Task: estimate the PBEsol result for monoclinic BaO<sub>3</sub>Sn<sub>2</sub> (C2/c, #15).
Answer: electron effective mass m* 0.66 m0